{"formula": "amorphous Al₂O₃ with 7.2 OH/nm²", "case": "band of the O-H stretch of OH bonded to Al (3 modes per cell), 1.1 nm² cell", "xc": "rev-vdW-DF2", "remark": "such values missed their lab check in r2SCAN+rVV10; one small patch, and a learned potential made the glass", "harmonic wavenumber (intensity-weighted mean) [cm-1]": 3744}
{"formula": "low-density non-crystalline InGaZnO₄ (mass density 5.53 g/cm³)", "case": "O atom (bonded to 2 In and 3 Zn; 3.42 Å from the defect) at an O vacancy (charge 0; the missing O was bonded to 1 In, 1 Ga and 1 Zn; nearest metals Ga at 1.5 Å, Zn at 1.7 Å, In at 2.1 Å, Ga at 2.8 Å and Ga at 3.3 Å)", "xc": "HSE06 on r2SCAN geometries", "remark": "such values missed their lab check; a learned potential made the glass", "quadrupole coupling C_Q of ¹⁷O [MHz]": -1.59}